Simulation summary

compound; symmetry; system; theory; remark; result; observed
Mo2SSe2Te; No. 160; Mo_Te^{0} center, 24-atom cell; r2SCAN+rVV10; -; "mean radial displacement of the defect's first coordination shell (positive outward) -0.091 Å; largest displacement magnitude among host-lattice atoms 0.096 Å"; -
Ga2AlAsSe3; Cm; (010) surface, 7.7 Å film; DFT (PBEsol); doubtful: the cells may differ in a second way, such as a distortion that only some of them made, so their differences needn't come from the stated change; ionization energy 5.94 eV; -
calcium nitride; No. 12; -; DFT-LDA; -; theoretical lowest direct band-gap energy E_dir 1.524 eV; Ca3N2 (α, anti-bixbyite, Ia-3): band gap 1.55 eV
Pd6BaGe4; No. 187; V_Ge^{0} center (10-fold site), 33-atom cell; optB88-vdW; -; N(E) within ~0.4 eV of EF 0.433 states/eV per atom; -
Pt2VSSe5; No. 8; isolated sheet, 2 layers; DFT-LDA; doubtful; E_vac − E_CBM 5.09 eV; -
CoNi2W; No. 40; -; DFT (r2SCAN); doubtful: the cells may be in different spin or electronic states, so their differences needn't come from the stated change; V/N 11.5 Å³/atom; -
Al2Ti(010); No. 59; 3.7 Å film; DFT-LDA; -; N(E) within ~0.2 eV of EF 1.182 states/eV per atom; -
TaCs2Br6(110); No. 225; 15.1 Å film; rev-vdW-DF2; doubtful: it includes the strain energy of another functional's geometry; specific surface energy 0.21 J m⁻²; -
Mg2Ga; R32; -; DFT-LDA; doubtful; N(E) within ~0.4 eV of EF 0.329 states/eV per atom; -
MoSSe; -; isolated sheet; hybrid DFT (HSE06); -; E_vac − E_CBM 3.92 eV; -
Pt2HfS6; No. 148; isolated sheet, 1 layer; optB88-vdW; -; ionization energy 6.37 eV; -
B2 AuSc; -; Cd_Sc center, 1 in 16; r2SCAN+SOC; -; N(E) within ~0.4 eV of EF 0.645 states/eV per atom; -
PdPtCo2(100); No. 129; 6.6 Å film; DFT (r2SCAN); -; net magnetization 1.23 μ_B/atom; -
ordered Mg0.75Cd0.25F2; No. 65; V_Mg^{0} center (site 2 of 2), 24-atom cell; DFT (PBEsol); -; "total spin moment ms of the cell 2 μB; largest local spin magnetic moment μ_spin 0.327 μB"; -
AgW6; No. 12; -; EAM (force field); -; "Voigt–Reuss–Hill shear modulus 128.1 GPa; E_VRH 327.8 GPa; νH 0.279; speed of sound (longitudinal, polycrystalline) 4.887 km/s; polycrystalline shear wave velocity 2.705 km/s; θD from elastic constants 353.1 K"; -
Al5In3PAs7; No. 160; Al_In^{0} center (site 1 of 3), 48-atom cell, from the pure elements; DFT (r2SCAN); -; ΔEf -0.69 eV; -
calcium nitride chloride(11-20); No. 194; 5.4 Å film; hybrid DFT (HSE06); -; theoretical lowest direct band-gap energy E_dir 1.573 eV; -
KTe3O6F; No. 148; -; DD-r2SCANH; -; "theoretical widest band gap in the vicinity of the Fermi level 5.561 eV; theoretical ε(lowest unoccupied) − ε(highest occupied) 5.561 eV"; -
Ge2N2O; No. 36; Re_Ge center, 25% Re; evGW@r2SCAN; doubtful; theoretical widest band gap in the vicinity of the Fermi level 1.778 eV; -
Zn2Fe(001); No. 63; 8.4 Å film; DFT (PBEsol); -; "N(E) within ~0.2 eV of EF 0.655 states/eV per atom; near-EF spin polarization -37.75 %; largest local spin magnetic moment μ_spin 2.456 μB"; -
Pb3ZnLa5; No. 193; Pb_Zn^{0} center, 36-atom cell; hybrid DFT (HSE06); -; N(E) within ~0.4 eV of EF 0.784 states/eV per atom; -
Ba2GeTe2F2; No. 115; Sb_Te center, 1 in 8; DFT (PBEsol); -; ΔE_sub 1.27 eV; -
HfNbPtS6; P3m1; neutral Pt interstitial, 36-atom cell; HSE06+D3(BJ); -; N(E) within ~0.4 eV of EF 0.208 states/eV per atom; -
Ta3Si2; No. 127; Ta_Si^{0} center, 30-atom cell, Si-rich; hybrid DFT (HSE06); doubtful: it includes the strain energy of another functional's geometry; ΔEf 4.90 eV; -
HfSbS4; -; P_S center (next to 2 Hf and 1 Sb) in a sheet, 1 in 24; DFT (r2SCAN); -; electron work function 6.01 eV; -
Zn2WO4; C2/c; (001) surface, 4.3 Å film; DFT (r2SCAN); doubtful: the cells may differ in a second way, such as a distortion that only some of them made, so their differences needn't come from the stated change; theoretical energy gap 1.25 eV; -
AlMoWTi(110); No. 216; 8.8 Å film; SOGGA; doubtful: it includes the strain energy of another functional's geometry; specific surface energy 2.47 J m⁻²; -
strontium phosphide; No. 164; H_i^{0} center, 30-atom cell, P-rich; SevenNet-l3i5 (machine-learned potential); -; ΔEf 0.01 eV; -
Al3In2P2As3; No. 8; V_P^{0} center (next to 2 Al and 2 In), 30-atom cell; DFT (PBEsol); -; theoretical ε(lowest unoccupied) − ε(highest occupied) 0.000 eV; -
Sc2NiIn; P4/mmm; neutral Sc interstitial, 32-atom cell; hybrid DFT (HSE06); -; N(E) within ~0.4 eV of EF 0.450 states/eV per atom; -
Zr2Co3Si5; C2/c; Ge substituting for Si (site 1 of 3), 1 in 20; DFT (r2SCAN); -; "lattice parameter a 12.01 Å; lattice parameter b 9.327 Å; lattice constant c 5.477 Å; ⟨d⟩ from the doped site to its 4 NNs 2.300 Å; lattice volume change on a per-atom basis 0.500 %"; -
AuAgFr2Cl6; No. 139; -; DD-RSH-CAM; -; "theoretical widest band gap in the vicinity of the Fermi level 2.132 eV; theoretical ε(lowest unoccupied) − ε(highest occupied) 1.804 eV"; -